## La2NiPtO6 (C2/m), spins 120° spiral
DFT-HSE06 results
remark: doubtful: the k-mesh, or the interpolation on it, may be too coarse
energy relative to the FM-initialized state: -7.481 meV per Ni atom

## AgNiF4 (P21/c), spins up-up-down-down
PBEsol+U results
remark: doubtful
energy relative to the FM-initialized state: 11.15 meV per Ni atom

## C2N2NiSSe (#8), spiral magnetic structure, 120° turn angle
LDA+U results
remark: doubtful
energy relative to the FM-initialized state: 4.703 meV per Ni atom

## Cu2NiO2 (#15), ↑↓↑↓ spin order
DFT-PBEsol results
remark: doubtful
energy relative to the FM-initialized state: 44.09 meV per Ni atom